Calculated properties

unsupported (111) nanosheet comprising 2 cationic layers of orthorhombic Pca21-HfO2, c-axis polarization, 45 Å² cell, 4 H2O added to each surface, 1 H⁺ relocated from the positively poled to the negatively poled surface
functional: HSE06 on r2SCAN+rVV10 geometries
remark: not checked against measurements; the lowest empty level may be a vacuum state; some molecules are loosely bound and turn easily; sensitive to the arrangement of H; the k-mesh can miss a band edge
electron affinity (polarization's positive face): 1.64 eV
electron affinity (polarization's negative face): 0.57 eV
calculated band gap (counting any surface states): 5.31 eV